Q: What does r2SCAN+rVV10 give for an unsupported (110) slab of rutile TiO2 (space group P42/mnm) containing 6 cation layers (2×1 in-plane supercell, bare slab, 2 Sc replacing Ti plus 1 O vacancy in a 38 Å² cell, dopants in the film's middle layers) (remark: not checked against measurements)?
A: The mean change on doping in the bond vectors of cation layer 1, counted from the surface, mean of both faces is 0.03 angstrom, the mean change on doping in the bond vectors of cation layer 2, counted from the surface, mean of both faces is 0.06 angstrom and the mean change on doping in the bond vectors of cation layer 3, counted from the surface, mean of both faces is 0.32 angstrom.

Q: What does r2SCAN+rVV10 on r2SCAN geometries give for one impact of a neutral 15 eV Ar atom on F-bearing amorphous Al2O3, rearranged (normal incidence, aim point 0.1 Å from the highest-lying Al, line–atom distances 0.84 Å (F, 1.3 Å above top) and 0.10 Å (Al, at top), 0 K slab) (remark: not checked against measurements; one trajectory, not a mean; a learned potential made the glass)?
A: The total-energy difference, final state (relaxed slab, departed species at rest) minus initial state (undisturbed slab, free projectile) is 1.34 eV.

Task: estimate the rev-vdW-DF2 on r2SCAN+rVV10 geometries result for one H2 molecule in non-crystalline Y2O3 (at one cell's bottleneck, in a ring of 4 Y and 4 O atoms, centred 1 Å from the nearest atom of the undisturbed glass, closest contact H to O 1.61 Å) (remark: not checked against measurements; a learned potential made the glass; bonds of the glass change; for the intact gas, which may also react with the glass).
Answer: gas permeation barrier, taken as the maximum insertion energy along the easiest path through the glass with respect to the free gas 1.57 eV and E_TS − E_min for diffusion (TS: highest point of the easiest path through the glass, min: lowest-energy site) 1.29 eV

Q: What does ωB97M-V/SMD//B3LYP-D4 give for the aqueous cleavage of the Si-O bond of Si(OH)3-OPO(OH)2 (a cluster model of phosphosilicate glass) by HO2⁻ (keeping its O-O bond) (extra explicit waters: 3, etchant: 1 M, mechanism: associative) (remark: this method missed its lab check)?
A: The gas-phase electronic contribution to ΔG‡ at 25 °C is 72.3 kJ/mol, the continuum solvation component of the Gibbs free energy barrier at 25 °C is -8.3 kJ/mol, the ZPE contribution to ΔG‡ at 25 °C is -6.5 kJ/mol, the thermal enthalpy contribution to the Gibbs free energy of activation at 25 °C is -4.9 kJ/mol and the -TΔS term in the Gibbs free energy barrier at 25 °C is 11.4 kJ/mol.

Task: estimate the ωB97M-V/C-PCM//B3LYP-D4 result for the aqueous cleavage of the Si-O bond of Si(OH)3-OAs(OH)2 (a cluster model of arsenic-doped oxide) by F⁻ with NH4⁺ (associative reaction path, 1 M etchant as a preformed complex, 3 added explicit waters) (remark: this method missed its lab check).
Answer: activation free energy at 25 °C (largest rise from the reactants or any earlier minimum) 40.1 kJ/mol and log10 of the Eyring rate constant per bond (s⁻¹) at 25 °C and 1 M preassociated etchant 5.8

Q: What does optB86b-vdW on r2SCAN geometries give for Sn interstitial migration in niobium nitride (Nb2N) [P-31m] (remark: not checked against measurements; a lower, disordered structure isn't counted)?
A: The migration barrier within the (001) plane is 0.63 eV, the activation energy for migration in three dimensions is 1.96 eV, the formation energy of the highest transition state for Sn migration, referenced to bulk Sn is 8.88 eV, the energy cost of the true interstitial over the most stable form, where it replaces a host atom on its site is 0.16 eV and the direct interstitial hopping barrier (no intermediate substitutional configuration) is 0.47 eV.

Task: estimate the r²SCAN result for trivalent Si center back-bonded to two Si atoms and one O atom near the Si(001)/HfO2 interface (0.4 Å into the Si from interface 1, the upper (001) face of Si against HfO2, total charge 0, reaction: Si-H + NH3 → Si-NH2 + H2) (remark: one path at one site in one model; not checked against measurements).
Answer: ΔE_IS relative to a lone neutral passivated DB and NH3 gas 0.18 eV and energy at the top of the reaction barrier, taking the isolated uncharged passivated site plus NH3 in vacuum as zero 1.66 eV

Task: estimate the r2SCAN+rVV10 result for the band of the rock of CH2 bonded to Al and C (mixed with the Al-C stretch of CH2 bonded to Al and C; the lower in wavenumber of 2 such; one mode per cell) at the reacting site after the step O-H* + AlEt3 → O-AlEt2* + C2H6 on hydroxylated (-111) surface of monoclinic HfO2 with 2.3 terminal OH/nm² and 2.3 bridging OH/nm² (cell area 1.3 nm²) (remark: not checked against measurements; the product may have lower forms).
Answer: per-cell infrared absorption intensity for light polarized normal to the surface 0.6 km/mol

Task: estimate the HSE06 result for an extra oxygen atom in an interstitial position near the SiO2/SiC(11-20) boundary (4H polytype) (1.7 Å into the 4H-SiC from interface 2, bonded to 3 Si at charge +2, bonded to 1 C + 1 Si at charge -2) (remark: one site in one model; includes a wider rearrangement of the stack; the defect moves or rebonds away from this site; this method missed its lab check).
Answer: effective Hubbard correlation energy U of the defect at charge 0 2.98 eV

Q: What does RPBE-D3(0) on r2SCAN+rVV10 geometries give for one C atom on a suspended h-BN monolayer with an SW defect (the relaxed defect's two sides differ, and one is called the upper, at its deepest site) (remark: bonds of the sheet break open; new bonds form within the sheet; the atom heals the defect; a lower state that displaces an atom of the sheet isn't counted)?
A: The total magnetic moment is 2 Bohr magnetons.

Q: What does HSE06 give for Cd_Si in zircon-type HfSiO4 (remark: the host's gap may be too narrow)?
A: The (2+/+) defect level above the top of the valence band is 0.87 eV, the (2+/+) defect level below the bottom of the conduction band is 6.37 eV, the (+/-) defect level above the top of the valence band is 2.06 eV, the (+/-) defect level below the bottom of the conduction band is 5.18 eV, the (-/2-) defect level above the top of the valence band is 2.10 eV and the (-/2-) defect level below the bottom of the conduction band is 5.15 eV.

Task: estimate the ωB97M(2) with measured sublimation enthalpies result for the process that consumes Rh(CH2CHCH2)(CO)2(g) and 4 O2(g) and evolves 5 CO2(g) and 5/2 H2(g) per atom of solid rhodium deposited (remark: the same calculation in ωB97M-V missed its lab check).
Answer: 298 K reaction enthalpy -17.84 eV

Task: estimate the rev-vdW-DF2//r2SCAN+rVV10 result for NF3 adsorption on clean P6_3mc ZnO(10-10) (coverage 0.75 per nm², reacted: split into NF (on O) and 2 × F (on Zn), 2 F-N bonds opened) (remark: not checked against measurements; other products may be lower).
Answer: reactive adsorption energy relative to the gas-phase molecule (negative = exothermic) -2.76 eV

Task: estimate the r2SCAN+rVV10 result for the reaction Mg (adatom) + Ga (top layer) → Mg (top layer) + Ga (adatom) (an adatom's exchange into the top layer) on clean GaP(110) surface (1.25 nm² surface cell).
Answer: Bader net atomic charge on the reacting Mg atom, transition state 1.60 e and Bader net atomic charge on the reacting Ga atom, transition state 0.26 e

Task: estimate the r²SCAN result for dissolved Sb in Mo [Im-3m] (remark: this method missed its lab check on differences between solutes).
Answer: activation energy for vacancy-mediated diffusion at equilibrium, referenced to the most stable site 4.25 eV

Q: What does r2SCAN+rVV10 give for the band of the umbrella of CH3 bonded to Ga (2 modes per cell) at the reacting site after the step Hf-O-H* + GaMe3 → Hf-O-GaMe2* + CH4 (earlier: HfCl4 binds at O-H and loses Cl as HCl, then H2O replaces the grafted group's Cl with OH, releasing HCl (three times)) on α-cristobalite SiO2(101) surface with 4.9 single silanol groups per nm² (cell area 1.6 nm²) (remark: such values missed their lab check in r2SCAN+rVV10; the product may have lower forms)?
A: The ω_harm (intensity-weighted mean) is 1219 cm-1 and the harmonic wavenumber ν̃ of the deuterated analogue (D instead of H) is 950 cm-1.

Task: estimate the DD-RSH-CAM result for Cr on In's site in InAlP2 [P-4m2] (remark: this method missed its lab check on levels).
Answer: PL FWHM (300 K, electron capture, initial charge 0) 0.28 eV

Q: What does G0W0@ωB97X-D3(BJ)//ωB97X-D3(BJ) give for gaseous Rh(MeCp)(CO)2 (name: dicarbonyl(methylcyclopentadienyl)rhodium) (remark: not checked against measurements)?
A: The BE of occupied level 19 (levels counted from the highest, degeneracies grouped) is 18.7 eV, the BE of occupied level 20 (levels counted from the highest, degeneracies grouped) is 21.7 eV, the BE of occupied level 21 (levels counted from the highest, degeneracies grouped) is 22.9 eV, the BE of occupied level 22 (levels counted from the highest, degeneracies grouped) is 24.2 eV, the BE of occupied level 23 (levels counted from the highest, degeneracies grouped) is 27.3 eV and the BE of occupied level 24 (levels counted from the highest, degeneracies grouped) is 34.3 eV.

Q: What does DD-r2SCAN give for Rh_Hf in ordered Hf0.5Zr0.5O2 [Pc] (N↑ − N↓ equivalent to 0 μB at q = -1 and 1 μB at q = -2) (remark: a lower electronic state was found; from an extrapolated curve; such barriers missed their lab check, and real ones can be far lower)?
A: The classical barrier to electron trapping by the defect in charge state -1, from configuration-coordinate curves is 0.17 eV.

Task: estimate the harmonic transition-state theory on rev-vdW-DF2 result for the loss of one H atom from adsorbed HCHO to the Ru(0001) surface, leaving HCO* and H*, at a PF3 precoverage of 2.9 per nm² (surface cell area 1.02 nm²) (remark: this method missed its lab check on clean surfaces' barriers).
Answer: log10 k_f(200 °C) in s⁻¹ 12.7, log10 k_f(300 °C) in s⁻¹ 12.9, log10 k_f(400 °C) in s⁻¹ 13.0 and log10 k_b (s⁻¹ per site, unit coverages) at 300 °C 8.4

Task: estimate the TASK on r2SCAN geometries result for Ge:MgZnO2 (Pmc2₁) at [Ge] = 6.6×10²⁰ cm⁻³, i.e. 3.12% of the Zn sites (ordered alloy, neutral dopant supercell, cell not relaxed after doping (undoped r2SCAN lattice), m site, no spin-orbit) (remark: not checked against measurements; another form is close in energy, and other methods may prefer it).
Answer: calculated mean energy of the lowest impurity band in the gap above the valence band edge 0.12 eV, calculated lowest in-gap impurity band, lower edge relative to the valence band maximum 0.01 eV, calculated lowest in-gap IB top above the VBM 0.19 eV, electron filling of the lowest impurity band in the bandgap 100 %, share on Ge of the lowest impurity band in the gap 3 % and share on Ge's neighbours of the lowest impurity band in the gap 16 %

Q: What does HSE06 give for the Li_Zn-F_i complex in indium gallium zinc oxide (InGaZnO4) [P2/m] (Ga and Zn ordered in rows, charge -1, spin 1/2, about C1 symmetry, nucleus: Ga with 4 O at 1.82 to 1.87 Å, 1.82 Å from the atom with the most spin)?
A: The ⁶⁹Ga quadrupole coupling constant is -15.1 MHz, the EFG asymmetry parameter η is 0.38, the net spin within the atom's Voronoi cell is -0.009 electrons, the s-orbital spin population in the atom's PAW sphere is -0.005 electrons, the p-projected spin magnetization within the atom's PAW sphere is -0.008 electrons and the atomic d spin population ρ_d (PAW sphere) is 0.003 electrons.

Q: What does PBEsol on rescaled r2SCAN geometries give for an extra Cl atom in amorphous W2C (in one cell, at the most stable site, with nearby atoms W 2.36, W 2.37, W 2.45, W 2.50 Å away, without zero-point energy) (remark: not checked against measurements; a most stable site has a host atom moved to another place, and a lower one may have been missed; a learned potential made the glass)?
A: The solution energy per atom at the energetically most favourable site, relative to Cl2(g) is 1.88 eV.

Task: estimate the r²SCAN result for an O atom (bonded to 3 In; 3.74 Å from the defect) at an O vacancy (charge 0; the missing O was bonded to 3 In; nearest metals In at 1.7 Å, In at 2.3 Å, In at 2.5 Å, In at 3.0 Å and In at 3.2 Å) in amorphous InZnO_x (In/Zn = 2/1) (remark: such values missed their lab check; a learned potential made the glass; the structure isn't a minimum in HSE06).
Answer: nuclear quadrupole coupling constant C_Q of ¹⁷O 5.74 MHz and EFG asymmetry parameter η 0.32